With r2SCAN meta-GGA, we obtain for a Co dopant on a Ni site in NiCu₂O₄ (Fddd, no. 70) (1 out of 4) a substitution energy of -0.94 eV.
With PET-OMat-S (machine-learned potential), we obtain for Pt substituting for Sn in kesterite Cu2ZnSnSe4 (I-4) (1 in 5) a substitution energy of 1.55 eV.
Calculations on a Zr dopant on a Hf site (site 1 of 3) in Hf₅C₄N (C2/m, no. 12) (1 out of 15) with optB88-vdW (remark: doubtful: it includes the strain energy of another functional's geometry) yield a substitution energy of 0.12 eV.
With rev-vdW-DF2, we obtain for Rh substituting for Ru in Mg2RuH4 (Cmcm) (1 in 8) (remark: doubtful: it includes the strain energy of another functional's geometry) a substitution energy of 0.30 eV.
With OFR2, we obtain for a C dopant on a S site (4-fold site) in V₃S₄ (P6₃/m, no. 176) (1 out of 16) (remark: doubtful: it includes the strain energy of another functional's geometry) a substitution energy of 3.10 eV.
With r2SCAN+D3(BJ), we obtain for Ge substituting for Bi in Bi6MoO12 (R-3) (1 in 18) (remark: doubtful: it includes the strain energy of another functional's geometry) a substitution energy of 0.02 eV.
Calculations on a Se dopant on a Ti site in 1T-TiS₂ (1 out of 9) with HSE06+D3(BJ) (remark: doubtful: it includes the strain energy of another functional's geometry) yield a substitution energy of 5.64 eV.
With HSE06 hybrid DFT, we obtain for Cd substituting for Ge (site 1 of 2) in GeS2 (Fdd2) (1 in 12) a substitution energy of 1.29 eV.
With HSE06 hybrid DFT, we obtain for an Y dopant on a Sc site in ScAu₂Zn (Fm3̄m, no. 225) (1 out of 8) a substitution energy of -0.01 eV.
Calculations on an As dopant on a S site in LaSAt (R3̄m, no. 166) (1 out of 8) with HSE06+D3(BJ) (remark: doubtful: it includes the strain energy of another functional's geometry) yield a substitution energy of 3.59 eV.
With r2SCAN+SOC, we obtain for a Sb dopant on a S site (site 3 of 3) in Hg₅ZnS₃Se₃ (P3m1, no. 156) (1 out of 9) (remark: doubtful: it includes the strain energy of another functional's geometry) a substitution energy of 1.87 eV.
Calculations on an Al dopant on a Si site in Ba₃SiO₅ (P4̄3m, no. 215) (1 out of 4) with DFT-LDA (remark: doubtful: it includes the strain energy of another functional's geometry) yield a substitution energy of 2.34 eV.
With SOGGA, we obtain for a Pb dopant on an Ag site in AgAl₆ (R3̄m, no. 166) (1 out of 4) a substitution energy of 1.53 eV.
With r2SCAN+SOC, we obtain for a Pb dopant on a Bi site in NiBi₂ (Pa3̄, no. 205) (1 out of 16) (remark: doubtful: it includes the strain energy of another functional's geometry) a substitution energy of 0.13 eV.
Calculations on a Bi dopant on a Zr site in monoclinic ZrO₂ (P2₁/c, no. 14) (1 out of 16) with GGA-PBEsol yield a substitution energy of 8.23 eV.
With MACE-MPA-0 (machine-learned potential), we obtain for a Na dopant on a Ti site in B2 TiRu (1 out of 16) a substitution energy of 3.72 eV.
Calculations on a P dopant on a Ge site in GeAs₂Te₄ (R3̄m, no. 166) (1 out of 4) with SG4 (remark: doubtful: it includes the strain energy of another functional's geometry) yield a substitution energy of 1.25 eV.
With MACE-MPA-0 (machine-learned potential), we obtain for an In dopant on a Ge site (site 1 of 2) in Al₂Ge₂O₇ (P2₁/m, no. 11) (1 out of 8) a substitution energy of 1.26 eV.
Calculations on Mo substituting for Nb (site 2 of 2) in NbIr (Pmma) (1 in 12) with GGA-PBEsol yield a substitution energy of 0.37 eV.
With HSE06 hybrid DFT, we obtain for Se substituting for Te (next to 4 Hg) in MgCd2Hg2Te5 (F222) (1 in 15) a substitution energy of -0.01 eV.
With r2SCAN meta-GGA, we obtain for a Na dopant on a Ca site in CaAuIn₂ (Cmcm, no. 63) (1 out of 8) (remark: doubtful) a substitution energy of 1.05 eV.
With r2SCAN meta-GGA, we obtain for a P dopant on a Te site (2-fold site) in Al₅Sb₃Te₃ (Pm, no. 6) (1 out of 9) a substitution energy of 1.31 eV.
Calculations on a Te dopant on a Se site (site 3 of 4) in ordered Sn₀.₅Ge₀.₅Se₂ (P1, no. 1) (1 out of 24) with r2SCAN meta-GGA yield a substitution energy of 0.46 eV.
Calculations on an Al dopant on an In site in InBi (P4/nmm, no. 129) (1 out of 16) with DFT-LDA (remark: doubtful: it includes the strain energy of another functional's geometry) yield a substitution energy of 0.30 eV.